Simulation summary

amorphous InGaZnO₄ quenched at 270 K/ps, Zn atom (bonded to 4 O; 2.70 Å from the defect) at an O vacancy holding two H (charge +2; as one H on metal and a hydroxyl; the missing O was bonded to 2 In and 1 Ga; nearest metals Ga at 1.8 Å, In at 2.4 Å, Zn at 2.9 Å, In at 3.0 Å and In at 3.7 Å) | LAK on r²SCAN geometries (remark: such values missed their lab check; a learned potential made the glass) | quadrupole coupling C_Q of ⁶⁷Zn: 25.0 MHz
a-TiO₂ with a surface OH coverage of 4.1 per nm², butanethiol adsorbed, slab cell with a surface area of 1.46 nm² | transition-state theory on rev-vdW-DF2//r²SCAN+rVV10 (remark: not checked against measurements; one patch of a glass that a learned potential made) | Arrhenius activation energy of molecular desorption (250 °C): 0.86 eV | log10 of the rate constant of molecular desorption in s⁻¹ (150 °C): 7.3 | log10 of the rate constant of molecular desorption in s⁻¹ (250 °C): 9.3 | log10 of the rate constant of molecular desorption in s⁻¹ (350 °C): 10.6 | log10 of the rate constant of molecular desorption in s⁻¹ (450 °C): 11.5
hydrogen interstitial defect in a-Ga-Zn-O, Ga/Zn = 1/5, charge +1, hydroxyl O bonded to Zn at 1.99, 2.09 and 2.10 Å, next O at 2.65 Å from H | DFT-r2SCAN (remark: a learned potential made the glass; this method's wavenumbers just missed their lab check) | harmonic O-H stretch wavenumber: 3711 cm-1 | O-H bond length: 0.968 Å | Bader charge of H: 0.57 e
initial complex of NbI₅ with AlCl₃ on the gas-phase ligand-exchange pathway to NbClI₄ + AlCl₂I, spin multiplicity 1 | ωB97M-V//ωB97X-D3(BJ) (remark: not checked against measurements) | enthalpy at 298 K relative to the separated reactants: -61.3 kJ/mol
GaN(101̄0) slab, initially bare, with F surface coverage of 18.3 atoms per square nanometre, reaction F(g) → F(surface), A = 0.99 nm² per surface cell | RPBE//r²SCAN+rVV10 (remark: not checked against measurements; a rebuilt layer, which a real surface needn't reach) | mean reaction energy (from zero up to this coverage): -3.82 eV
interstitial F at the (101)[010] symmetric tilt grain boundary in θ-CuAl₂, 0.92 nm² per solute atom | RPBE (remark: not checked against measurements; a lower structure of the clean boundary exists) | segregation energy from an interstitial site in bulk CuAl2 (negative if bound) (most stable site): -0.51 eV
diffusion of the Si self-interstitial along the Σ11 (113)[1-10] symmetric tilt grain boundary in fluorite NiSi2 | RPBE (remark: not checked against measurements) | migration barrier (along [1-10]): 1.07 eV | migration barrier (along [33-2]): 1.53 eV
clean molybdenum (110) surface, reaction MoO2Br2 → MoOBr2* + O* at a full inhibitor layer of acetylacetone (enol) (bound by Hacac → C5H7O2* + ½ H2; 3.3 per nm²), 1.54 nm² periodic slab, gas held at 10 Pa | transition-state theory on r²SCAN+rVV10 (remark: not checked against measurements; from a constrained structure, not a true saddle; the top may be a constrained point on the way into the layer; with estimated vibrations) | log10 of the reverse rate constant in s⁻¹ (400 °C): 2.8
Hf(NEt2)4 adsorbed on hydroxylated monoclinic HfO2(-111), with 2.3 terminal OH and 2.3 bridging OH per nm², coverage 0.57 per nm², reacted: HfC16H41N4 (with H from the surface, on O) | RPBE-D3//r²SCAN+rVV10 (remark: not checked against measurements; other products may be lower) | reactive adsorption energy from the gas (negative if exothermic): -2.07 eV
overlayer of NO on the TiSi₂(131) slab terminated by both Si and Ti atoms (Strukturbericht C54, bulk axes a < b < c), lateral cell area: 1.11 nm² | harmonic free energies on RPBE//rev-vdW-DF2 (remark: not checked against measurements; rough, and ignores reactions; a lower bound, as no denser layer was counted) | equilibrium coverage (200 °C, under 10 Pa of NO): 5.4 per nm²
Ti₅Si₃(101̄0) [P6₃/mcm], outer planes as cut: Ti2/Ti2/Ti2Si2/Ti2 at depths of 0.0/0.5/2.2/3.8 Å | r²SCAN+rVV10//rev-vdW-DF2 (remark: not checked against measurements) | surface energy (at mid-range chemical potentials): 3.32 J/m2
clean TiN(100), reaction BuCCH → C6H9* + H* (by C-H scission, with the H going to the surface's N; BuCCH = 1-hexyne), slab cell with a surface area of 1.16 nm² | r²SCAN+rVV10 | Bader charge of the reacting Ti atom at the transition state: 1.88 e | Bader charge of the reacting N atom at the transition state: -1.76 e | Bader charge of the reacting C atom at the transition state: -0.11 e | Bader charge of the reacting H atom at the transition state: 0.40 e
diamond-cubic Ge [Fd-3m], Hg on Ge's site, net spin 2 μB at charge 0 and 1 μB at charge -1 | HISS (remark: the spin is unsure) | mass-weighted displacement ΔQ between the charge states (0/-1): 2.12 amu^½ Å | largest displacement of an atom between the charge states (0/-1): 0.08 Å
Pt in place of one Al atom in the top plane of the Al-terminated RuAl(100) surface | rev-vdW-DF2 | height of Pt above the clean surface's top atoms: 0.35 Å | displacement of Pt from the lattice site: 0.35 Å | distance from Pt to the nearest Ru: 2.69 Å | distance from Pt to the nearest Al: 2.86 Å | Bader charge of Pt: -0.93 e | largest displacement of a host atom: 0.16 Å
gas-phase reaction [MoCl5]2 → 2 MoCl5 | a collision-limit estimate on r²SCAN-D4//PBE0-D3(BJ) (remark: not checked against measurements; a ground state's spin is unsure; at the collision or kT/h limit) | log10 of an upper bound on the high-pressure rate constant in s⁻¹ (200 °C): 13.0 | log10 of an upper bound on the high-pressure rate constant in s⁻¹ (300 °C): 13.1
CH₃O* → HCHO* + H* on Ir(211) | optB88-vdW//rev-vdW-DF2 (remark: the same calculation in rev-vdW-DF2 missed its lab check) | activation barrier from the adsorbed reactant: 0.53 eV